First-principles data

Q: What does DFT-r2SCAN give for TiNb2Si2 (P4/mbm, no. 127)?
A: The CIELAB lightness L* is 76, the a* coordinate in CIELAB color space is 4, the color parameter b* is 4 and the chroma (C*_ab) is 6.

Task: estimate the r²SCAN+rVV10 result for GdDyS2Br2 (Pmm2, no. 25).
Answer: Dy–S nearest-neighbor distance 2.72 angstrom, Gd–S nearest-neighbor distance 2.73 angstrom, Dy–Br nearest-neighbor distance 2.81 angstrom and Gd–Br nearest-neighbor distance 2.83 angstrom

Q: What does DFT-r2SCAN give for Y8Ni2S (C2/m, no. 12)?
A: The second-order elastic constant C44 is 35.4 GPa, the second-order elastic constant C55 is 22.0 GPa, the second-order elastic constant C66 is 24.7 GPa, the second-order elastic constant C15 is -2.6 GPa, the second-order elastic constant C25 is -4.1 GPa and the second-order elastic constant C35 is 2.1 GPa.

Q: What does DFT-HSE06 give for Rb2WBr2Cl4 (I4/mmm, no. 139)?
A: The calculated E_gap is 1.37 eV.

Q: What does DFT-r2SCAN give for SrNiAsH (P4/nmm, no. 129)?
A: The plasma energy is 3.87 eV, the Fermi velocity v_F (rms) is 4.86 ×10⁵ m/s, the product of resistivity and mean free path is 16.4 ×10⁻¹⁶ Ω m², the ħω_p,min is 0.72 eV, the maximum plasma frequency is 4.72 eV and the figure of merit ρλ along the optimal transport axis is 11.1 ×10⁻¹⁶ Ω m².

Q: What does DFT-r2SCAN give for Ag2ZnBi (P4/mmm, no. 123)?
A: The 450 nm reflectance is 76 %, the 550 nm reflectance is 73 %, the 633 nm reflectance is 71 % and the 650 nm reflectance is 73 %.

Q: What does DFT-r2SCAN give for Ca2Pd4GeSi (P-3m1)?
A: The principal component of the electric field gradient at the calcium site is -2.62 ×10²¹ V/m², the η of the EFG at Ca is 0.00, the magnitude of the Ca quadrupole coupling constant is 2.59 MHz, the highest nuclear quadrupole resonance frequency of calcium is 0.555 MHz, the principal component of the electric field gradient at the germanium site is 10.0 ×10²¹ V/m² and the η of the EFG at Ge is 0.00.

Q: What does DFT-r2SCAN give for Sr4Zn2Ga (R-3m)?
A: The plasma energy is 2.88 eV, the Fermi velocity v_F (rms) is 3.84 ×10⁵ m/s, the product of resistivity and mean free path is 25.4 ×10⁻¹⁶ Ω m², the ħω_p,min is 2.57 eV, the maximum plasma frequency is 3.03 eV and the figure of merit ρλ along the optimal transport axis is 22.7 ×10⁻¹⁶ Ω m².

Task: estimate the r²SCAN+rVV10 result for VTe4Br (C2/c, no. 15).
Answer: atomic volume 29.2 Å³ per atom

Task: estimate the DFT-r2SCAN result for MnCoRh6 (P4/mmm, no. 123).
Answer: atomic volume 13.4 Å³ per atom

Q: What does DFT-r2SCAN give for ZnSn4 (I4/mmm)?
A: The spectral width of the hyperbolic regime is 0.00 eV and the mean ε2 over 800–2500 nm (interband only, no Drude term) is 54.

Q: What does r²SCAN+rVV10 give for C28H18Cl6 (P-1, no. 2)?
A: The atomic volume is 11.4 Å³ per atom.

Q: What does DFT-r2SCAN give for CuScSnTe2Se (Cmcm, no. 63)?
A: The electron effective mass along b is 0.51 mₑ, the electron mass parallel to the a-axis is 0.55 mₑ and the electron effective mass along c is 1.3 mₑ.

Q: What does DFT-r2SCAN give for Li3Rh2Zn (Fddd, no. 70)?
A: The mean Bader effective charge Q_B of Li is 0.84 e, the mean Bader effective charge Q_B of Rh is -1.20 e and the mean Bader effective charge Q_B of Zn is -0.13 e.

Task: estimate the DFT-HSE06 result for AuHf3N2 (P63/mmc, no. 194).
Answer: calculated E_gap 0.00 eV

Task: estimate the r²SCAN+rVV10 result for C16H10AuN6NaS6 (P21/c, no. 14).
Answer: electron effective mass at 10° from the a axis 4.4 mₑ, electron mass 10° off the ab-plane normal 21 mₑ and electron effective mass along b 23 mₑ

Q: What does DFT-r2SCAN give for V3Au2 (I4/mmm, no. 139)?
A: The V 3d electron count per atom (filled states) is 3.9, the mean energy of the filled vanadium 3d states measured from the Fermi level is -1.80 eV, the Au 5d electron count per atom (filled states) is 9.6 and the mean energy of the filled gold 5d states measured from the Fermi level is -5.02 eV.

Task: estimate the DFT-r2SCAN result for InSnF5 (Immm, no. 71).
Answer: m_e* (DOS) 1.1 mₑ, electron effective density of states (Nc) at 300 K 2.7e+19 per cm³, spacing of the two lowest CBs 1.85 eV, valence-band hole effective mass 1.6 mₑ, effective hole mass for density of states calculations 4.0 mₑ and N_v at 300 K 2e+20 per cm³

Q: What does DFT-r2SCAN give for Mg6Ni5Rh (Cmmm, no. 65)?
A: The mean Bader effective charge Q_B of Mg is 1.56 e, the mean Bader effective charge Q_B of Ni is -1.46 e and the mean Bader effective charge Q_B of Rh is -2.07 e.

Q: What does DFT-r2SCAN give for Ca4MgZn2 (R-3m, no. 166)?
A: The mean Ca Bader volume is 18.8 Å^3, the mean Mg Bader volume is 28.9 Å^3 and the mean Zn Bader volume is 50.4 Å^3.

Task: estimate the DFT-r2SCAN result for YbBe2Si2 (P4/nmm).
Answer: mean ε2 over 800–2500 nm (interband only, no Drude term) 33

Q: What does r²SCAN+rVV10 give for CsInPuSe3 (P21/m, no. 11)?
A: The magnetisation μ_0M is 0.26 T and the DOS spin polarization at E_F is 87 %.

Q: What does DFT-r2SCAN give for Mn2Rh3Ir3 (Pmmm, no. 47)?
A: The total DOS at the Fermi energy calculated with SOC is 0.91 per eV per atom and the atomization energy per atom with SOC is 5.41 eV atom⁻¹.

Q: What does r²SCAN+rVV10 give for ordered Cs0.8K0.2Br (I4/mmm, no. 139)?
A: The calculated minimum direct band gap is 4.78 eV.